DD-r2SCAN gives a substitutional copper impurity in Ge (lowest-energy configuration for each charge state) a lowest principal value of the elastic dipole (positive if it expands the crystal) (charge -2, Fermi level at the valence band top) of -4.7 eV, a middle principal value of the elastic dipole (positive if it expands the crystal) (charge -2, Fermi level at the valence band top) of 1.0 eV and a highest principal value of the elastic dipole (positive if it expands the crystal) (charge -2, Fermi level at the valence band top) of 1.0 eV. binary-encounter-Bethe (BEB) theory on Hartree-Fock orbitals with an ωB97M-V threshold gives gaseous BFI (name: fluoroiodoboron) (remark: not checked against measurements) a peak total electron-impact ionization cross section of 7.62 Å² and an electron energy at the peak of the ionization cross section of 64 eV.